Simulation summary

| Crystal | Space group | expt. | Method | Result |
|---|---|---|---|---|
| β-Ca2SiO4 | P21/c | density 3.28 g/cm³ (larnite (β), measured specific gravity) | DFT-r2SCAN | theoretical density 3.33 g/cm3; energy relative to the most stable decomposition products 14 meV/atom; cohesive energy 6.20 eV/atom |
| Pb2Pr4I3 | P-3m1 | - | rev-vdW-DF2 | theoretical density 6.86 g/cm3; energy relative to the most stable decomposition products 27 meV/atom; electronic density of states at the Fermi level N(E_F) 0.36 per eV per atom |
| Ba3Sr4O7 | R-3m | - | DFT-r2SCAN | theoretical density 5.50 g/cm3; energy relative to the most stable decomposition products 22 meV/atom; cohesive energy 5.23 eV/atom |
| Fe8Co2Ge | C2/m | - | DFT-r2SCAN | theoretical density 8.26 g/cm3; energy relative to the most stable decomposition products 21 meV/atom; cohesive energy 4.70 eV/atom; electronic density of states at the Fermi level N(E_F) 0.54 per eV per atom |
| Zr4TaC4 | I4/m | - | DFT-PBEsol | theoretical density 8.02 g/cm3; electronic density of states at the Fermi level N(E_F) 0.54 per eV per atom |
| CaCu5-type SrPt5 | - | density 16.14 g/cm³ (Cu5Ca type) | r2SCAN+rVV10 | theoretical density 15.95 g/cm3; energy relative to the most stable decomposition products -38 meV/atom; cohesive energy 5.99 eV/atom; electronic density of states at the Fermi level N(E_F) 0.49 per eV per atom |
| Mg2HgCdS4 | I-42m | - | DFT-r2SCAN | theoretical density 4.22 g/cm3; energy relative to the most stable decomposition products 27 meV/atom; cohesive energy 3.17 eV/atom |
| Co2AsTe2 | P63/mmc | - | r2SCAN+rVV10 | theoretical density 7.85 g/cm3; energy relative to the most stable decomposition products 43 meV/atom; cohesive energy 3.78 eV/atom; electronic density of states at the Fermi level N(E_F) 0.47 per eV per atom |
| Bi2AsS2 | C2/m | - | r2SCAN+rVV10 | theoretical density 7.19 g/cm3; energy relative to the most stable decomposition products 15 meV/atom; cohesive energy 3.16 eV/atom |
| MgPd5Te | P4/mmm | - | DFT-r2SCAN | theoretical density 9.56 g/cm3; energy relative to the most stable decomposition products -46 meV/atom; cohesive energy 3.96 eV/atom; electronic density of states at the Fermi level N(E_F) 0.31 per eV per atom |
| VPd6Al | Fm-3m | - | DFT-r2SCAN | theoretical density 10.23 g/cm3; energy relative to the most stable decomposition products 23 meV/atom; cohesive energy 4.55 eV/atom; electronic density of states at the Fermi level N(E_F) 0.76 per eV per atom |
| AgInGeSe4 | I-4 | - | r2SCAN+rVV10 | theoretical density 5.57 g/cm3; energy relative to the most stable decomposition products -17 meV/atom; cohesive energy 3.38 eV/atom |
| YIr2B2C | I4/mmm | - | DFT-r2SCAN | theoretical density 11.23 g/cm3; energy relative to the most stable decomposition products 63 meV/atom; cohesive energy 7.02 eV/atom; electronic density of states at the Fermi level N(E_F) 0.31 per eV per atom |
| Cu3Au7 | P4/mmm | - | DFT-PBEsol | theoretical density 16.99 g/cm3; electronic density of states at the Fermi level N(E_F) 0.30 per eV per atom |
| Ag2Al2Te3S | C2 | - | r2SCAN+rVV10 | theoretical density 5.14 g/cm3; energy relative to the most stable decomposition products 37 meV/atom; cohesive energy 3.54 eV/atom |
| BaO3 | Aea2 | - | DFT-r2SCAN | theoretical density 4.59 g/cm3; energy relative to the most stable decomposition products 103 meV/atom; cohesive energy 4.11 eV/atom |
| Sc4Zr3O12 | R3 | - | DFT-r2SCAN | theoretical density 4.84 g/cm3; energy relative to the most stable decomposition products 13 meV/atom; cohesive energy 7.33 eV/atom |
| NaGd2Te3 | Immm | - | DFT-r2SCAN | theoretical density 6.44 g/cm3; energy relative to the most stable decomposition products 20 meV/atom; cohesive energy 4.21 eV/atom; electronic density of states at the Fermi level N(E_F) 0.39 per eV per atom |
| Cu2ZnSiTe3S | Cm | - | r2SCAN+rVV10 | theoretical density 5.54 g/cm3; energy relative to the most stable decomposition products 45 meV/atom; cohesive energy 3.46 eV/atom |
| SrCaCd2O4 | R-3m | - | DFT-r2SCAN | theoretical density 6.15 g/cm3; energy relative to the most stable decomposition products 20 meV/atom; cohesive energy 4.33 eV/atom |
| Rb2SrSnTe4 | I-42m | - | DFT-r2SCAN | theoretical density 4.63 g/cm3; energy relative to the most stable decomposition products 27 meV/atom; cohesive energy 3.07 eV/atom |
| ErCd4 | Imma | - | DFT-r2SCAN | theoretical density 9.01 g/cm3; energy relative to the most stable decomposition products 24 meV/atom; electronic density of states at the Fermi level N(E_F) 0.55 per eV per atom |
| Sr4Cu2O7 | C2/m | - | r2SCAN+U | theoretical density 4.63 g/cm3; energy relative to the most stable decomposition products 139 meV/atom |
| Sr2Ni5Zn5 | Cmmm | - | DFT-r2SCAN | theoretical density 6.94 g/cm3; energy relative to the most stable decomposition products 43 meV/atom; cohesive energy 3.03 eV/atom; electronic density of states at the Fermi level N(E_F) 0.45 per eV per atom |
| YAl3Ge3 | P63/mmc | - | DFT-r2SCAN | theoretical density 4.23 g/cm3; energy relative to the most stable decomposition products 31 meV/atom; cohesive energy 4.12 eV/atom; electronic density of states at the Fermi level N(E_F) 0.12 per eV per atom |
| Ca4Mg3In | R-3m | - | DFT-r2SCAN | theoretical density 2.39 g/cm3; energy relative to the most stable decomposition products 40 meV/atom; cohesive energy 2.21 eV/atom; electronic density of states at the Fermi level N(E_F) 0.70 per eV per atom |
| MgNi2Sn2 | Pmmn | - | DFT-r2SCAN | theoretical density 7.32 g/cm3; energy relative to the most stable decomposition products 6 meV/atom; cohesive energy 3.75 eV/atom; electronic density of states at the Fermi level N(E_F) 0.38 per eV per atom |
| ZrTi2O6 | P1 | ZrTi2O6 (srilankite, Pbcn): density 4.77 g/cm³ | DFT-r2SCAN | theoretical density 4.79 g/cm3; energy relative to the most stable decomposition products 32 meV/atom; cohesive energy 7.00 eV/atom |
| Ti5Ga3B | P63/mcm | - | DFT-r2SCAN | theoretical density 5.65 g/cm3; energy relative to the most stable decomposition products 20 meV/atom; cohesive energy 4.83 eV/atom; electronic density of states at the Fermi level N(E_F) 0.53 per eV per atom |
| CoPSe | Pbca | density 6.39 g/cm³ (pararammelsbergite type, 298 K, X-ray density) | r2SCAN+rVV10 | theoretical density 6.41 g/cm3; energy relative to the most stable decomposition products -54 meV/atom; cohesive energy 4.25 eV/atom |
| Mn2Sc2O7 | Fd-3m | - | DFT-r2SCAN | theoretical density 4.72 g/cm3; energy relative to the most stable decomposition products -25 meV/atom; cohesive energy 6.00 eV/atom |
| Ti2Sn3 | P4/m | - | DFT-r2SCAN | theoretical density 7.22 g/cm3; energy relative to the most stable decomposition products 211 meV/atom; cohesive energy 3.92 eV/atom; electronic density of states at the Fermi level N(E_F) 0.81 per eV per atom |